crystal  symmetry  method  ⟨V_Bader⟩(Y) [Å3]  ⟨V_Bader⟩(Sc) [Å3]  ⟨V_Bader⟩(Si) [Å3]  ⟨V_Bader⟩(O) [Å3]
YScSi2O7  C2  DFT (r2SCAN)  12.8  8.7  2.8  15.2